Simulation summary

At the r2SCAN+rVV10 level, the reaction Ru(tmm)(CO)3 → Ru(tmm)(CO)2* + CO* (Ru(tmm)(CO)3 = tricarbonyl(trimethylenemethane)ruthenium) at a full inhibitor layer of butylphosphonic acid (bound by BuPO3H2 → PC4H10O3* + ½ H2; 5.9 per nm²), less one molecule per cell, on clean Mo(110) (1.54 nm² supercell) (remark: not checked against measurements; a structure isn't fully relaxed; from a constrained structure, not a true saddle; the inhibitors move aside, over an unknown barrier; the reference layer relaxed to a lower form) shows a transition-state energy (relative to the separated reactants) of 6.60 eV, an activation barrier (from the adsorbed state) of 7.00 eV and a shift of the transition-state energy by the inhibitor (inhibited less uninhibited surface, each at its best site) of 11.95 eV.
At the r2SCAN+rVV10 level, the reaction Ru(EtCp)(dmpd) → Ru(EtCp)* + dmpd* (Ru(EtCp)(dmpd) = (2,4-dimethylpentadienyl)(ethylcyclopentadienyl)ruthenium) at a full inhibitor layer of 3-hexyne (bound by hexyne → C6H9* + ½ H2; 2.8 per nm²) on clean TiN(100) surface (1.78 nm² supercell) (remark: not checked against measurements; from a constrained structure, not a true saddle) shows a transition-state energy (relative to the separated reactants) of 4.41 eV, an activation barrier (from the adsorbed state) of 5.27 eV and a shift of the transition-state energy by the inhibitor (inhibited less uninhibited surface, each at its best site) of 4.33 eV.
At the HSE06-D3(BJ)//r2SCAN+rVV10 level, the reaction O-[C4H12NSi]* + HfCl4 → O-HfCl3* + [C4H12NSi]Cl at a full inhibitor layer of bis(dimethylamino)dimethylsilane (bound by SiMe2(NMe2)2 + H* → SiC4H12N* + C2H7N; 1.7 per nm²), less one molecule per cell, on amorphous HfO₂ surface with an OH density of 6.7 nm⁻² (1.19 nm² supercell) (remark: not checked against measurements; from a constrained structure, not a true saddle; one patch of a glass that a learned potential made; other bonds change too) shows a transition-state energy (relative to the separated reactants) of -0.41 eV and an activation barrier (from the adsorbed state) of 2.04 eV.
According to ωB97M-V//r2SCAN+rVV10, the reaction [C5H9O2]* + MoO2Cl2 → Cl* + [C5H9O2]MoO2Cl at a full inhibitor layer of pivalic acid (bound by tBuCOOH + OH* → C5H9O2* + H2O; 2.8 per nm²) on amorphous SiO₂ surface with an OH density of 4.1 nm⁻² (1.45 nm² supercell) (remark: not checked against measurements; one patch of a glass that a learned potential made; the slab has a lower form) has a transition-state energy (relative to the separated reactants) of 1.07 eV, an activation barrier (from the adsorbed state) of 1.77 eV and a reaction energy (from the separated reactants to the separated products) of 1.52 eV.
At the optB88-vdW//r2SCAN+rVV10 level, the reaction SiH(NMe2)3 → Si(NMe2)3* + H* (SiH(NMe2)3 = tris(dimethylamino)silane) at a full inhibitor layer of (dimethylamino)trimethylsilane (bound by SiMe3(NMe2) → SiC5H14N* + ½ H2; 2.0 per nm²), less one molecule per cell, on clean W(110) (1.48 nm² supercell) (remark: not checked against measurements; from a constrained structure, not a true saddle) shows a transition-state energy (relative to the separated reactants) of -2.33 eV.
According to HSE06-D3(BJ)//r2SCAN+rVV10, the reaction [C4H10O3P]* + Ru(tmm)(CO)3 → [C4H10O3P]Ru(tmm)(CO)2* + CO (Ru(tmm)(CO)3 = tricarbonyl(trimethylenemethane)ruthenium) at a full inhibitor layer of butylphosphonic acid (bound by BuPO3H2 + OH* → PC4H10O3* + H2O; 5.4 per nm²), less one molecule per cell, on amorphous Al₂O₃ surface with an OH density of 7.2 nm⁻² (1.11 nm² supercell) (remark: not checked against measurements; one patch of a glass that a learned potential made; the reference layer relaxed to a lower form; the slab has a lower form) has a transition-state energy (relative to the separated reactants) of 1.19 eV, an activation barrier (from the adsorbed state) of 1.77 eV, a reaction energy (from the separated reactants to the adsorbed products) of 1.02 eV and a reaction energy (from the separated reactants to the separated products) of 1.26 eV.
According to r2SCAN+rVV10, the reaction Ru(chd)(CO)3 → C9H7O3Ru* + H* (by C-H scission; Ru(chd)(CO)3 = tricarbonyl(1,3-cyclohexadiene)ruthenium) at a full inhibitor layer of bis(dimethylamino)dimethylsilane (bound by SiMe2(NMe2)2 → SiC6H17N2* + ½ H2; 1.9 per nm²) on clean Ru(0001) (1.57 nm² supercell) (remark: not checked against measurements; an unconfirmed saddle; the inhibitors move aside, over an unknown barrier) has a transition-state energy (relative to the separated reactants) of 0.39 eV, an activation barrier (from the adsorbed state) of 0.99 eV and a shift of the transition-state energy by the inhibitor (inhibited less uninhibited surface, each at its best site) of 3.38 eV.
According to r2SCAN+rVV10, the reaction N-H* + HfCp(NMe2)3 → N-Hf(C5H5)(NMe2)2* + HNMe2 (HfCp(NMe2)3 = (cyclopentadienyl)tris(dimethylamido)hafnium) at a full inhibitor layer of pivalic acid (bound by tBuCOOH + NH2* → C5H9O2* + NH3; 3.4 per nm²), less one molecule per cell, on NH₂/NH-terminated amorphous Si₃N₄ (4.3 NH₂/nm², 4.3 NH/nm²) (1.16 nm² supercell) (remark: not checked against measurements; from a constrained structure, not a true saddle; its edge-sharing tetrahedra may be unusually reactive; one patch of a glass that a learned potential made; the slab has a lower form) has a transition-state energy (relative to the separated reactants) of 3.05 eV, an activation barrier (from the adsorbed state) of 3.87 eV and a shift of the transition-state energy by the inhibitor (inhibited less uninhibited surface, each at its best site) of 3.53 eV.
According to RPBE//r2SCAN+rVV10, the etch step (*Ge)SiCl3 + Cl(g) → *Ge• + SiCl4(g) (Cl• breaking the last Si-Ge back bond, from the Si side; once the site has reacted with 2 Cl2; Ge in place of two of the site's Si neighbours) on Si(100)-(2×1):Cl with one Cl on each dimer atom (1.18 nm² surface cell) (remark: r2SCAN+rVV10 missed its lab check on barriers; includes the strain of a crowded layer; semilocal DFT tends to lower or remove radicals' barriers; without the halogen atom's spin-orbit coupling) has a transition-state energy (relative to the separated reactants) of 0.24 eV.
According to r2SCAN+rVV10, the reaction Si-CH3 + HCl → Si-Cl + CH4 of one molecule with one Si-CH3 bond in carbon-doped oxide (SiCOH) with two CH3 for every three Si (amorphous Si₂₇C₁₈O₄₅H₅₄ model) (one bond selected for low ETS, r = 1.83 Å, θ(Si–C–X) = 111°/111°/111°, nearest neighbors of attacked Si: 3 O and 1 C, of leaving C: 3 H and 1 Si) (remark: barely checked against measurements; the glass is a bond-switching model; probably about 0.2 eV too low, to judge by coupled cluster on molecules) has a transition-state energy (relative to the free gas and the empty glass) of 1.37 eV and an activation barrier (from the molecule's lowest state beside the bond) of 1.59 eV.
At the ωB97M-V//r2SCAN+rVV10 level, the reaction SiH2(g) + Cl* → SiH2Cl* (insertion in a surface bond) at a surface Ge atom next to Ge on (2×1) phase of Cl-covered Si(001) (2.36 nm² surface cell) (remark: not checked against measurements; a lower path may exist; a structure isn't fully relaxed) shows a transition-state energy (relative to the separated reactants) of -1.61 eV.
At the PBE0-D3(BJ) on r2SCAN+rVV10 geometries level, the reaction Si-O + H2 → Si-H + H-O of one molecule with one Si-O bond in B- and P-doped silica glass with B:P:Si = 3:2:14 (simulated as Si₂₈B₆P₄O₇₅) (at one 1.62 Å bond selected for low product energy, attacked Si coordinated by 4 O, leaving O by 1 B and 1 Si, Si–O–B angle 121°) (remark: barely checked against measurements; the glass is a bond-switching model; other bonds change too; probably about 0.2 eV too low, to judge by coupled cluster on molecules; includes a lasting rearrangement of the glass) shows a transition-state energy (relative to the free gas and the empty glass) of 2.23 eV.